Q: What does r²SCAN give for the A15-type V₃Ge(111) surface?
A: The electron work function is 3.99 eV.

Task: estimate the r²SCAN result for the (001) surface of Li2Ta3N5 (C2/m).
Answer: electron work function 3.12 eV

Task: estimate the r²SCAN result for the (112) surface of NbCuSi (Pnma).
Answer: electron work function 4.67 eV

Q: What does r2SCAN+rVV10 give for the (10-10) surface of Hf2GaN (P63/mmc)?
A: The electron work function is 3.77 eV.

Q: What does r²SCAN give for the bcc V(100) surface?
A: The electron work function is 3.73 eV.
Experimentally, V (Im-3m) has a work function of 4.1 eV (W0 in W = W0 + alpha T, extrapolated to 0 K, thermionic emission).

Q: What does r2SCAN+rVV10 give for the Ca₃Au₂Bi(101) surface (Pnma, #62)?
A: The electron work function is 2.91 eV.

Q: What does r2SCAN+rVV10 give for the (231) surface of Ag4TeSe5 (I4/m)?
A: The electron work function is 5.19 eV.

Q: What does r²SCAN give for the W₃B(011) surface (Cmcm, #63)?
A: The electron work function is 4.72 eV.